freestanding (100)-oriented ZrO₂ thin film 6 cation layers thick, cut from the ferroelectric orthorhombic Pca2_1 phase, polar axis c, with 2 HCl taken up on each face per 26 Å² cell by HSE06 on r²SCAN+rVV10 geometries (remark: not checked against measurements) -> surface energy (mean of both faces, relative to the crystal and free HCl at 0 K) -0.01 J/m2, energy relative to the bulk monoclinic (P21/c) phase and free HCl at 0 K 59.2 meV per cation, energy of the crystal that it was cut from relative to the bulk monoclinic (P21/c) phase 62.7 meV per cation, energy change from the bare film (per HCl taken up, negative if favorable) -1.114 eV
an adlayer of atomic Br on Hf/N-terminated HfN(100), 1.03 nm² cell by rev-vdW-DF2 (remark: the program warned about an electronic state) -> work function (8.8 per nm²) 5.44 eV, mean Bader charge per adsorbate (8.8 per nm²) -0.52 e
the reaction Ti(N(CH3)2)Cl2* → TiCl2* + N(CH3)2* on Al-terminated Al3Ti(110) by r²SCAN+rVV10//rev-vdW-DF2 (remark: this method puts whole depositions too far uphill) -> reaction energy (each species adsorbed separately) 0.06 eV
Er-doped polar orthorhombic ZrO₂ (Pca2₁) with Er on 6.25% of cation sites and charge-compensating vacancies on 1.56% of O sites, stress-free, one quasi-random Zr30Er2O63 cell, uniform polarization reversal through the tetragonal structure by r²SCAN+rVV10 (remark: this method missed its lab check; real films switch at far lower fields) -> intrinsic coercive field from the path's steepest slope (forward) 7.7 MV/cm, intrinsic coercive field from the path's steepest slope (backward) 6.0 MV/cm